Calculated properties

half-Heusler lithium zinc phosphide by NEVPT2 -> position of the ⁴A_2(⁴F) → ⁴T_1(⁴F) band of Co²⁺ 0.83 eV, Co²⁺ ⁴T_1(P) band position 2.30 eV
Ag₂CdGeS₄ in Pc by NEVPT2 -> position of the ⁴A_2(⁴F) → ⁴T_1(⁴F) band of Co²⁺ 0.8 eV, Co²⁺ ⁴T_1(P) band position 2.35 eV
Cd₅SeS₄ in R3m by NEVPT2 -> position of the ⁴A_2(⁴F) → ⁴T_1(⁴F) band of Co²⁺ 0.69 eV, Co²⁺ ⁴T_1(P) band position 2.25 eV
Ag₂CdSiO₄ in Pc by NEVPT2 -> position of the ⁴A_2(⁴F) → ⁴T_1(⁴F) band of Co²⁺ 0.86 eV, Co²⁺ ⁴T_1(P) band position 2.47 eV